Calculated properties

Within DFT-LDA, stolzite (lead tungsten oxide) (under uniaxial strain of +1% in the [001] direction) is found to have a hole mass (harmonic mean over directions) of 1.557 m_e.

Within r2SCAN meta-GGA, HgMg₂S₂Te (space group Cmc2₁) is found to have a hole mass (harmonic mean over directions) of 0.502 m_e.

C₆H₁₈SSi₂ (space group C2/c) (under 6 GPa) was studied in r2SCAN+rVV10 (remark: doubtful), where its hole mass (harmonic mean over directions) equals 2.773 m_e.

AgAlS₂ (silver thioaluminate) (space group R3m) was studied in TASK, where its hole mass (harmonic mean over directions) equals 0.681 m_e and its median energy of the optical transitions equals 7.484 eV.

GaBiSeO₆ (space group P312) (in the BiGaTeO₆ lattice) was studied in GGA-PBEsol, where its hole mass (harmonic mean over directions) equals 0.614 m_e, its shear modulus (Hill average) equals 57.25 GPa, its Young's modulus (Hill average) equals 146.2 GPa, its elastic constant C11 equals 217.5 GPa, its elastic constant C12 equals 92.28 GPa and its elastic constant C13 equals 58.36 GPa.

Within r2SCAN+rVV10, urea (CH4N2O) (space group P-421m) (at 6 GPa) is found to have a hole mass (harmonic mean over directions) of 4.055 m_e.

Sr₄PSbICl (space group P1) was studied in SG4, where its hole mass (harmonic mean over directions) equals 0.508 m_e.

NiInNa₂F₈ (space group P2/m) was studied in rev-vdW-DF2 (remark: doubtful), where its hole mass (harmonic mean over directions) equals 6.044 m_e.

Within mTASK, AlLaSiO (space group P6₃mc) is found to have a hole mass (harmonic mean over directions) of 0.654 m_e.

Within WC, Ta₂O₅ (ditantalum pentoxide) (space group C2/m) (biaxially strained by -2.25% in the (010) plane, cell otherwise fixed) is found to have a hole mass (harmonic mean over directions) of 1.221 m_e.

Within GGA-PBEsol, Cd₅BeTe₆ (space group P3m1) (biaxial ε∥ = +2.4%, (11-20) plane) is found to have a hole mass (harmonic mean over directions) of 0.190 m_e, an energy relative to the unstrained cell of 7.751 meV/atom and a mean in-plane stress, positive in tension of 1.682 GPa.

Within r2SCAN meta-GGA, COTe (space group R3m) (under 0.5 GPa) is found to have a hole mass (harmonic mean over directions) of 1.559 m_e.

FeBi₂ScO₆ (space group R-3) was studied in GGA-PBEsol (remark: doubtful), where its hole mass (harmonic mean over directions) equals 1.586 m_e.

Within GGA-PBEsol, Zn₂Cd₅S₆Se (space group R3m) (under uniaxial strain of -2% in the [0001] direction) is found to have a hole mass (harmonic mean over directions) of 0.300 m_e, an energy relative to the unstrained cell of 2.520 meV/atom and a uniaxial stress, positive in tension of -1.570 GPa.

K₃RbI₄ (space group Cmmm) was studied in vdW-DF3-opt1, where its hole mass (harmonic mean over directions) equals 0.951 m_e.

Within GGA-PBEsol, HfAg₂MgSe₄ (space group I-4) is found to have a hole mass (harmonic mean over directions) of 1.054 m_e, a shear modulus (Hill average) of 9.69 GPa, a Young's modulus (Hill average) of 27.41 GPa, an elastic constant C11 of 62.75 GPa and an elastic constant C12 of 47.17 GPa.

Within BEEF-vdW, RhSeBr (space group P3m1) is found to have a hole mass (harmonic mean over directions) of 1.630 m_e, a shear modulus (Hill average) of 11.49 GPa, a Young's modulus (Hill average) of 29.58 GPa, an elastic constant C11 of 88.11 GPa and an elastic constant C12 of 24.65 GPa.

NaLiZnSe2 (space group P3m1) was studied in r2SCAN meta-GGA, where its hole mass (harmonic mean over directions) equals 0.583 m_e.

TaAuCl₆ (space group R-3) was studied in r2SCAN meta-GGA (remark: doubtful), where its hole mass (harmonic mean over directions) equals 0.891 m_e.

Within BLYP, AlSc₄SiNO₈ (space group P2₁/c) (remark: doubtful) is found to have a hole mass (harmonic mean over directions) of 3.723 m_e.

Within TASK, Ga₂SeTe₂ (space group Imm2) (under uniaxial strain of +1.5% in the [100] direction) (remark: doubtful) is found to have a hole mass (harmonic mean over directions) of 0.559 m_e.

Within mBJ, AlIn₃YN₅ (space group Imm2) is found to have a hole mass (harmonic mean over directions) of 0.781 m_e.

ZnBeTe₂ (space group I-42d) was studied in GGA-PBEsol, where its hole mass (harmonic mean over directions) equals 0.255 m_e.

Within r2SCAN meta-GGA, cubic silver tantalate (in the KTaO₃ lattice) is found to have a hole mass (harmonic mean over directions) of 1.637 m_e, a shear modulus (Hill average) of 96.76 GPa, a Young's modulus (Hill average) of 250.6 GPa, an elastic constant C11 of 416.1 GPa and an elastic constant C12 of 97.10 GPa.

Within GGA-PBEsol, W₂SrBa₃O₆F₈ (space group P1) (remark: doubtful) is found to have a hole mass (harmonic mean over directions) of 2.445 m_e.

Within r2SCAN meta-GGA, LiNa₄I₅ (space group R-3m) (biaxial ε∥ = -2%, (11-20) plane) is found to have a hole mass (harmonic mean over directions) of 0.861 m_e, an energy relative to the unstrained cell of 2.832 meV/atom and a mean in-plane stress, positive in tension of -0.740 GPa.

PtSnTiS₆ (space group P-31c) was studied in optB88-vdW, where its hole mass (harmonic mean over directions) equals 1.015 m_e.

MoW₃S₈ (space group Imm2) (biaxial ε∥ = -2%, (010) plane) was studied in GFN1-xTB (tight binding) (remark: doubtful: it relaxed to a cell whose proportions differ from the given one's by over 8%), where its hole mass (harmonic mean over directions) equals 0.821 m_e, its energy relative to the unstrained cell equals 10.01 meV/atom and its mean in-plane stress, positive in tension equals -4.824 GPa.

GaAl₃BP₅ (space group Cm) (under uniaxial strain of +1% in the [001] direction) was studied in r2SCAN meta-GGA, where its hole mass (harmonic mean over directions) equals 0.304 m_e, its energy relative to the unstrained cell equals 0.700 meV/atom and its uniaxial stress, positive in tension equals 1.232 GPa.

Within HSE06+D3(BJ), C₄H₆ (space group C2/m) (biaxially strained by -2.25% in the (001) plane, cell otherwise fixed) (remark: doubtful) is found to have a hole mass (harmonic mean over directions) of 1.166 m_e.

Within r2SCAN meta-GGA, Al₂B₄As₃PSb₂ (space group Cm) (+3% [010] uniaxial strain, lateral dimensions fixed) is found to have a hole mass (harmonic mean over directions) of 0.250 m_e, an energy relative to the unstrained cell of 9.576 meV/atom and a uniaxial stress, positive in tension of 5.525 GPa.

Within DFT-LDA, GaAl₃Se₆ (space group Cm) (biaxial ε∥ = -1.5%, (001) plane) is found to have a hole mass (harmonic mean over directions) of 0.456 m_e.